First-principles data

crystal & case & functional & remark & lower limit of the base-10 logarithm of the rate of uptake on TiN(100) relative to that on SiO$_2$ at 150 °C & lower limit of the base-10 logarithm of the rate of uptake on TiN(100) relative to that on SiO$_2$ at 250 °C & upper bound on log10(r_TiN(100)/r_SiO$_2$) at 150 °C & upper bound on log10(r_TiN(100)/r_SiO$_2$) at 250 °C \\
\hline
bare TiN(100) versus amorphous SiO2 with 4.1 OH per nm² & initial uptake of W(CO)6 after the inhibitor (dimethylamino)trimethylsilane (100 Pa; a layer with a one-molecule gap in each cell wherever it stays), precursor at 10 Pa & transition-state theory on optB88-vdW//r2SCAN+rVV10 (no better than guessing on published processes) & r2SCAN+rVV10 missed its lab check on sticking probabilities; first steps on ideal surfaces, not a film's selectivity; one patch of a glass that a learned potential made; the limits are for a further step that takes 1 s or no time; the slab has a lower form; this approach missed its lab check on selectivity; uptake on SiO2 is rough & 12.6 & 7.5 & 15.2 & 13.1 \\